Computed values

rev-vdW-DF2 run on CH3N* → CH3* + N* on the Si/Ti-terminated C54-TiSi2(131) surface (lattice parameters a < b < c) (remark: not checked against measurements) finished: reaction energy (each species adsorbed separately) = -0.24 eV
rev-vdW-DF2 on r2SCAN+rVV10 geometries run on amorphous As2Se3, reaction As-Se + H2O → As-OH + H-Se of one molecule with one As-Se bond, lowest found in a search over such bonds (remark: the same calculation in r2SCAN+rVV10 missed its lab check on reaction energies; a learned potential made the glass; includes a lasting rearrangement of the glass) finished: reaction energy (from the free gas and the empty glass, negative if favourable) = 0.31 eV
RPBE//rev-vdW-DF2 run on the reaction Al(CH3)BrCl* → AlBrCl* + CH3* on Al/Sc-terminated Al3Sc(111) (remark: this method puts whole depositions too far uphill) finished: reaction energy (each species adsorbed separately) = 0.31 eV
optB88-vdW//rev-vdW-DF2 run on CH3CH(a) → CH3(a) + CH(a) on the cobalt (0001) surface (remark: not checked against measurements) finished: reaction energy (each species adsorbed separately) = -0.11 eV
rev-vdW-DF2 run on the reaction CH2CC* → CHCC* + H* on Si-terminated PtSi(011) (axes b < a < c) (remark: not checked against measurements) finished: reaction energy (each species adsorbed separately) = 0.77 eV
RPBE//rev-vdW-DF2 run on dissociation of adsorbed SiH(CH3)2 into adsorbed Si(CH3)2 and H on Mo(110) (remark: not checked against measurements) finished: reaction energy (each species adsorbed separately) = -0.11 eV
RPBE//rev-vdW-DF2 run on the reaction C2H2* → CHC* + H* on Al-terminated θ-CuAl2(001) (remark: not checked against measurements; the surface itself rearranges) finished: reaction energy (each species adsorbed separately) = 0.89 eV
optB88-vdW//r2SCAN+rVV10 run on β-Si3N4(0001) with 6.0 OH and 6.0 NH per nm², reaction O-H* + Ru(dmpd)2 → O-Ru(dmpd)* + Hdmpd (Ru(dmpd)2 = bis(2,4-dimethylpentadienyl)ruthenium), 1.50 nm² cell (remark: not checked against measurements; the slab has a lower form) finished: reaction energy (from the separated reactants to the adsorbed products) = -0.59 eV, reaction energy (from the separated reactants to the separated products) = 0.77 eV, reaction energy (from the separated reactants to the separated products, with the surface annealed) = 0.61 eV, desorption energy of the gaseous product = 1.36 eV
r2SCAN on r2SCAN+rVV10 geometries run on amorphous H12Si108 (a-Si:H, 10 at.% H), reaction Si-Si + NH3 → Si-NH2 + H-Si of one molecule with one Si-Si bond, at one representative 2.37 Å bond, attacked Si coordinated to 4 Si, leaving Si coordinated to 4 Si at 90°, 96° and 116° to that bond (remark: the same calculation in r2SCAN+rVV10 missed its lab check on reaction energies; a learned potential made the glass; other bonds change too; some cells of the glass have a lower form) finished: reaction energy (from the free gas and the empty glass, negative if favourable) = 1.02 eV
rev-vdW-DF2 run on dissociation of adsorbed CH2C(CH2)O into adsorbed CH2C(CH)O and H on Ir(111) (remark: not checked against measurements) finished: reaction energy (each species adsorbed separately) = 0.57 eV
RPBE//r2SCAN+rVV10 run on H-precovered Si(001)-(2×1), reaction site excepted, with one Ga atom in the subsurface directly under the site, reaction Ge2H6(g) → GeH3* + GeH3* (dissociative adsorption) at the two atoms of one dimer (bare Si and bare Si), lateral cell area of 2.36 nm² (remark: not checked against measurements; other bonds change too; the product isn't quite the equation's) finished: reaction energy (from the separated reactants to the product) = -0.16 eV
ωB97M-V//r2SCAN+rVV10 run on methylated a-SiO2 representing SiOCH, with surface densities of 2.8 nm⁻² for Si-CH3 and 1.4 nm⁻² for OH, reaction O-H* + Ru(EtCp)(NC4H4) → O-Ru(EtCp)* + pyrrole (Ru(EtCp)(NC4H4) = (ethylcyclopentadienyl)(pyrrolyl)ruthenium), slab cell with a surface area of 1.45 nm² (remark: not checked against measurements; one patch of a glass that a learned potential made; the slab may have a lower form) finished: reaction energy (from the separated reactants to the adsorbed products) = -0.09 eV, reaction energy (from the separated reactants to the separated products) = 1.13 eV, desorption energy of the gaseous product = 1.22 eV